Simulation summary

MnPtAgGe [F-43m, #216] by LDA → magnetization M 0.98 μB per atom